Simulation summary

the RPA on a reaction (on r2SCAN's orbitals, with some energies from r2SCAN) predicts that Zn₂AuInO₄ (space group P6₃/mmc, hexagonal) (remark: with the correction of another form of a product) has a ΔE_rxn (RPA) for loss of Zn(s) of 3.32 eV per Zn atom.